The reaction PH3(g) → PH2* + H* (dissociative adsorption; PH2 goes to the Si atom and H to the Ge atom) at two neighbouring rebonded atoms at a step's foot (bare Si and bare Ge) on otherwise H-covered Si(001)-2×1 with rebonded SB steps (4.73 nm² cell) was studied in rev-vdW-DF2//r2SCAN+rVV10 (remark: not checked against measurements), where its adsorption energy before reaction (negative if bound) equals -1.24 eV and its overall reaction energy, from the separated reactants to the product equals -2.18 eV.
A defect pair of a Hf dopant on a Si site and a missing N atom in beta-silicon nitride [P6_3/m] (q = +1, N site (3 × Si, 1.73 Å)) was studied in r2SCAN meta-GGA (remark: the vacancy's electrons may be shared out unevenly), where its Bader charge of one Si atom 2.2 Å from the defect center equals 2.30 e, its Bader charge of one Si atom 2.3 Å from the defect center equals 2.35 e, its Bader charge of one N atom 2.3 Å from the defect center equals -2.09 e, its mean Bader charge on 2 N atoms at 2.4 Å from the defect centre equals -2.08 e, its Bader charge of one N atom 2.5 Å from the defect center equals -2.27 e and its mean Bader charge on 2 N atoms at 2.9 Å from the defect centre equals -2.30 e.
Within r2SCAN ΔSCF on r2SCAN+rVV10 geometries, a surface O atom (bonded to H and Hf, and to Sn of the adsorbate; donating an H bond to O; 1.7 Å below the adsorbate-free surface's top heavy atom; one of 2 alike) beside reacted Sn(NMe2)4 (turned into C8H25N4Sn (with H from the slab, on Hf and O)) on amorphous HfO2 surface at a coverage of 6.7 OH per nm² (surface coverage 0.84 nm⁻²) (remark: its lab check passed, but had no case like this; one small patch, and a learned potential made the glass; other products may be lower) is found to have an O 1s binding energy (referenced to the vacuum level of the adsorbate-free surface, calibrated to one measured line) of 536.21 eV, an O 1s CLS relative to the substrate component of 1.87 eV, an O 1s initial-state shift vs. the substrate line of 1.08 eV and a final-state component of the O 1s CLS (referenced to the substrate line) of 0.79 eV.
the gas-phase reaction V(NCO)4 → V(NCO)3 + NCO was studied in CCSD(T)//PBE0-D3(BJ) (remark: not checked against measurements; the program warned about an electronic state), where its reaction enthalpy for bond cleavage at 298 K equals 347.8 kJ mol⁻¹.
An O atom (neighbours Ga at 1.83 Å (which has 4 O), Ga at 1.86 Å (5 O), Zn at 1.95 Å (3 O)) in a-InGaZnO4 at a low density of 5.24 g/cm³ (quenched sample no. 3, free of defects, convolved with a 1 eV broadening function, energies calibrated on the observed peak of ZnO) was studied in r2SCAN with a full core hole (remark: not checked against measurements; a learned potential made the glass), where its height of the only peak in the O K-edge absorption cross-section equals 1.21 Mb.
Within HSE06-D3(BJ)//r2SCAN+rVV10, the etch step (*O)2SiF2 + SF4(g) → (*O)SiF3 + *OSF3 (SF4 breaking the Si-O back bond; once the site has reacted with 1 HF) on α-cristobalite SiO2(101) surface with 4.9 single silanols/nm² (1.63 nm² supercell) (remark: not checked against measurements) is found to have a reactant adsorption energy (negative if bound) of -0.47 eV, an energy of the product state with respect to the non-interacting reactants of 0.48 eV and a net energy change from non-interacting reactants to product at the preferred site among those tested of 0.06 eV.
Within r2SCAN+rVV10, wurtzite AlN with oxygen substituted on 12.5% of anion sites and a compensating cation-vacancy concentration of 4.17% of cation sites (fully relaxed Al46N42O6 supercell) is found to have an average volume per cation of 20.66 Å³, a c-to-a ratio of 1.596 and a ⟨u⟩ of 0.3834.
the gas-phase dissociation GaMe2(CH2SiMe3)⁺ → GaMe(CH2SiMe3) + CH3⁺ was studied in ωB97M-V//ωB97X-D3(BJ) (remark: not checked against measurements), where its dissociation energy D_0 equals 4.85 eV.
Within harmonic transition-state theory on r2SCAN+rVV10//rev-vdW-DF2, the surface reaction CH3CO(ads) + O(ads) → CH2CO(ads) + OH(ads) on W(110) (remark: the same calculation in rev-vdW-DF2 missed its lab check on barriers) is found to have a lg(kf/s⁻¹) at 200 °C, site-normalised, unit coverages of -2.8, a lg(kf/s⁻¹) at 300 °C, site-normalised, unit coverages of -0.2, a lg(kf/s⁻¹) at 400 °C, site-normalised, unit coverages of 1.7 and a log10 of the site-normalized backward rate constant in s⁻¹ at unit coverages, 300 °C of 9.6.
The reaction Al* + 3 F* + 2 PMe3(g) → Al vacancy + AlF3(PMe3)2(g) at a top Al atom (originally bonded to 3 O and 3 F) on F-terminated α-Al2O3(0001) (15.3 F/nm²) (surface unit cell of 1.37 nm²) was studied in rev-vdW-DF2//r2SCAN+rVV10 (remark: not checked against measurements), where its ΔE_overall per atom removed equals 1.94 eV.
The reaction SiH2Cl2(g) → SiH2Cl* + Cl* (dissociative adsorption; the two halves go to the two atoms of one dimer) at whichever two nearby dimer atoms give the lowest path (bare Si and bare Si) on biaxially strained (−1.5%) clean Si(001)-(2×1) (surface cell area 2.29 nm²) was studied in rev-vdW-DF2//r2SCAN+rVV10 (remark: r2SCAN+rVV10 missed its lab check on barriers), where its surface reaction barrier from the adsorbed reactant, E_act equals 0.12 eV, its ETS − E(separated reactants) equals -0.32 eV, its reverse barrier equals 1.82 eV and its ΔE‡_overall, largest rise from any state to a subsequent one equals 0.12 eV.
an M-phase (P21/c) ZrO2 (100) film with 6 layers of metal ions and vacuum on both sides (H2O coverage of 2 per 28 Å² on each side) was studied in r2SCAN+rVV10 (remark: not checked against measurements), where its relative change in interlayer spacing from the bulk value for cation layers 1 and 2 (layer 1 at the surface, mean of the two faces) equals 0.3 %, its relative change in interlayer spacing from the bulk value for cation layers 2 and 3 (layer 1 at the surface, mean of the two faces) equals 0.0 % and its relative change in interlayer spacing from the bulk value for cation layers 3 and 4 (layer 1 at the surface, mean of the two faces) equals -0.1 %.
Within PBE0-D3(BJ)/SMD//B3LYP-D4, the aqueous oxidation of the Si-Si bond of SiH2(OH)-SiH2BH3⁻ (a cluster model of boron-doped silicon) by HO2⁻ (reactants plus 3 explicit H2O, etchant conc. 1 M, multistep oxidative route) (remark: this method missed its lab check; the change with temperature is unreliable; continuum solvation is poor at so high a charge) is found to have a log10 of the Eyring rate constant per bond (s⁻¹) at 80 °C and 1 M etchant of 4.8.
Fe(acac)3 adsorbed on bare Cu(111) (coverage 0.67 per nm², intact) was studied in vdW-DF2 (remark: partly dissociated, with a bond stretched by over 18%), where its shortest adsorbate–surface O–Cu distance equals 2.08 Å.
Within PBE0-D3(BJ)//ωB97X-D3(BJ), PH(SiH3) → PH + SiH3 (gas phase) (remark: not checked against measurements) is found to have a D_0 of 2.81 eV.
Within CCSD(T)//ωB97X-D3(BJ), the gas-phase dissociative electron attachment e⁻ + ZnH(OEt) → ZnH⁻ + OEt (remark: not checked against measurements; a structure keeps a stray imaginary mode) is found to have a thermodynamic threshold energy at 0 K of 3.08 eV.
Within PBE0-D3(BJ)//ωB97X-D3(BJ), the splitting of a free TeHI molecule into neutral TeI and H fragments (remark: not checked against measurements) is found to have a D_0 of 2.44 eV.
the splitting of surface-bound MoOCl4 into surface-bound MoOCl3 and one chlorine adatom on the molybdenum/silicon-terminated (110) face of tetragonal MoSi2 was studied in optB88-vdW//rev-vdW-DF2 (remark: this method puts whole depositions too far uphill), where its ΔrE for separately adsorbed species equals -0.76 eV.
Within optB88-vdW//rev-vdW-DF2, the C(CH2CH3)CH2CH2CH2CH2CH ring adsorbed on Mo(110) (remark: the same calculation in rev-vdW-DF2 missed its lab check on binding energies) is found to have a harmonic-oscillator adsorption free energy at 10 Pa, 200 °C of -0.20 eV, a harmonic-oscillator adsorption free energy at 10 Pa, 300 °C of 0.09 eV and a harmonic-oscillator adsorption free energy at 10 Pa, 400 °C of 0.38 eV.
Hf on W's site beside an adatom of H in free-standing monolayer 2H-WS2 was studied in HSE06 hybrid DFT (remark: the same atoms are lower as another defect; such values missed their lab check), where its acceptor ionization energy (-/0) equals 0.84 eV, its Ec − ε(-/0) equals 1.52 eV and its charge-state transition energy E(0/-1) on the absolute vacuum scale equals -5.27 eV.
Within HSE06 hybrid DFT, a Ge dangling bond (backed by two Ge and one Si) with added H near the interface of SiO2 on relaxed Si0.25Ge0.75(001) (0.5 Å from interface 2 on the Si0.25Ge0.75 side) (remark: one site in one model; a lower structure may be missing; this method missed its lab check) is found to have a binding energy with respect to atomic H (positive = exothermic binding), q = 0 → 0 of 3.18 eV, a binding energy of H in the p-type limit (EF at the Si0.25Ge0.75 VBM, free-atom reference, positive if bound) of 3.18 eV, an energy gain on capture of a neutral H atom from vacuum (Fermi level at the centre of the Si0.25Ge0.75 gap, positive if exothermic) of 3.10 eV and a hydrogen binding energy referenced to the isolated atom in the n-type limit (Fermi energy at the CBM of Si0.25Ge0.75, positive if favorable) of 2.68 eV.
Within transition-state theory on r2SCAN+rVV10, a single Zr adatom on bare TiN(100) (remark: this method missed its lab check on barriers; the program warned about an electronic state) is found to have a site-to-site jump frequency per path along the easiest direction at 25 °C of 3.6e+07 s⁻¹, a site-to-site jump frequency per path along the easiest direction at 100 °C of 3.1e+08 s⁻¹, a site-to-site jump frequency per path along the easiest direction at 250 °C of 3.5e+09 s⁻¹ and a site-to-site jump frequency per path along the easiest direction at 400 °C of 1.3e+10 s⁻¹.
Within r2SCAN meta-GGA, an O atom (neighbours Ga at 1.85 Å (which has 4 O), Ga at 1.93 Å (5 O), Ga at 1.99 Å (5 O); 1.76 Å from the defect) at an O vacancy (charge +1; the missing O was bonded to 3 Ga; nearest metals Ga at 1.5 Å, Ga at 2.4 Å, Ga at 2.7 Å, Ga at 2.8 Å and Ga at 3.1 Å) in amorphous InGaO_x (In/Ga = 1/5) (remark: a learned potential made the glass; it may ionize in a larger cell; this form is never the stable one in HSE06) is found to have a local s spin magnetization inside the PAW sphere of 0.007 electrons and an atomic p spin population (PAW sphere) of 0.030 electrons.
Within LDA on r2SCAN+rVV10 geometries, the Pt(111)/wz-Al0.67Sc0.33N(0001)/Pt(111) heterostructure under short-circuit conditions (8 cation planes thick, ordered alloy with zigzag chains of the rarer cation, fcc Pt strained to fit the film, abrupt single-domain model, with 1/3 N added for each outermost cation at its top interface) (remark: not checked against measurements; such voltages were far off in lab checks, mostly with the wrong sign) is found to have a built-in bias Vbi (TE minus BE electron barrier, D = 0) of 0.22 V.
Within LAK on r2SCAN geometries, a Ga atom (neighbours O at 1.81, 1.81 and 1.86 Å; nearest metal Ga at 2.72 Å; 1.59 Å from the defect) at an O vacancy (charge +1; the missing O was bonded to 3 Ga; nearest metals Ga at 1.6 Å, Ga at 1.7 Å, Ga at 2.6 Å, Ga at 3.3 Å and Ga at 3.4 Å) in amorphous GaZnO_x (Ga/Zn = 5/1) (remark: a learned potential made the glass; the structure isn't a minimum in HSE06; this form is never the stable one in HSE06) is found to have a local s spin magnetization inside the PAW sphere of 0.039 electrons, an atomic p spin population (PAW sphere) of 0.082 electrons and a d-projected spin population within the atomic PAW sphere of 0.015 electrons.
Within rev-vdW-DF2, Mo(NH)Cl5 adsorbed on Mo/N-terminated β-Mo2N(001) (remark: some starts fell apart, so it may be short-lived) is found to have a shortest bond between an Mo atom of the adsorbate and an Mo atom of the surface of 3.27 Å, a shortest Cl-Mo distance (adsorbate Cl, surface Mo) of 2.40 Å, a shortest N-Mo distance (adsorbate N, surface Mo) of 1.99 Å, a longest intra-adsorbate Mo-Cl bond length of 2.68 Å, a Mo-N bond length of the adsorbed species of 1.90 Å and a N-H bond length of the adsorbed species of 1.03 Å.
Within transition-state theory with Eckart tunneling on PW6B95-D3(BJ)//ωB97X-D3(BJ), the gas-phase reaction Ru(cyclo[CHCHCHCHN])(EtCp) + Si(OH)(NH2)3 → Ru(OSi(NH2)3)(EtCp) + cyclo[CHCHCHCHNH] (second reactant: a molecular model of a silanol on nitride; surface modeled: silicon nitride) (remark: not checked against measurements; another of the model's groups binds in the highest saddle, which may lie too low; part of the path wasn't followed, so the barrier may be higher) is found to have a base-10 logarithm of the limiting high-pressure rate constant k∞ in cm³ molecule⁻¹ s⁻¹ at 100 °C of -27.8, a base-10 logarithm of the limiting high-pressure rate constant k∞ in cm³ molecule⁻¹ s⁻¹ at 200 °C of -25.4, a base-10 logarithm of the limiting high-pressure rate constant k∞ in cm³ molecule⁻¹ s⁻¹ at 300 °C of -23.9 and a base-10 logarithm of the limiting high-pressure rate constant k∞ in cm³ molecule⁻¹ s⁻¹ at 400 °C of -22.7.
A Si atom (bonded to 1 O at 1.67 Å and 3 C at 1.88 Å; 0.8 Å into the 4H-SiC from the interface at the Si face (0001) of 4H-SiC) in a stack of 4H-SiC(0001) with an overlayer of Al2O3 was studied in PBEsol ΔSCF on HSE06 geometries (remark: atoms' shifts narrowly missed their lab check; one small model of the interface; the frozen core made Si's shifts 12% too large in test molecules), where its Si 2p CLS vs. mean BE inside 4H-SiC equals 0.31 eV, its initial-state Si 2p CLS relative to the 4H-SiC interior mean equals 0.03 eV and its ΔBE(Si 2p) from final-state screening (vs. 4H-SiC interior average) equals 0.28 eV.
the gas-phase dissociative ionization e⁻ + RuI4 → RuI3⁺ + I + 2 e⁻ was studied in r2SCAN-D4//ωB97X-D3(BJ) (remark: not checked against measurements; includes a large, rough spin-orbit shift; a ground state's spin is unsure), where its thermodynamic threshold energy at 0 K equals 10.04 eV.
Within HSE06 on r2SCAN geometries, the Frank partial of vacancy type in Ge [Fd-3m] (Burgers vector 1/3⟨111⟩, line along ⟨110⟩, fault plane (111), core structure: 5/7 ring, with every atom fourfold, dipole array with cores 17 Å apart) (remark: not checked against measurements; the cell has little or no gap, so it may not be converged) is found to have an E_core + Eel + ESF per unit length of dislocation of 0.999 eV/Å.
Within RPBE//rev-vdW-DF2, N2H4(ads) → 2 NH2(ads) on Ru(0001) (remark: not checked against measurements) is found to have a ΔrE for separately adsorbed species of -1.59 eV.
the gas-phase dissociation ZnH(iPr) → ZnH + iPr was studied in PBE0-D3(BJ)//ωB97X-D3(BJ) (remark: not checked against measurements), where its D_0 equals 2.48 eV.